{"compound": "TiTaSi4", "space_group": "Amm2", "method": "PBE", "near-Fermi-level density of states (DOS, window half-width ≈ 0.2 eV) [states/eV per atom]": 0.427}